Calculations on Ca8N4S (F-43m) with r²SCAN yield an electron density of states mass of 4.0 m_e, an effective density of conduction states at 300 K of 2e+20 per cm³, a distance to the next conduction band of 0.47 eV, a hole mass of 2.6 m_e, a hole density of states mass of 9.0 m_e and an effective density of valence states at 300 K of 6.8e+20 per cm³.

With r2SCAN+rVV10, we obtain for C28H26N4NiO10 (#2) an electron density of states mass of 8.4 m_e, an effective density of conduction states at 300 K of 6.1e+20 per cm³, a distance to the next conduction band of its spin of 0.02 eV, a distance to the conduction bottom of the other spin of 0.01 eV, a hole density of states mass of 12 m_e and an effective density of valence states at 300 K of 1.1e+21 per cm³.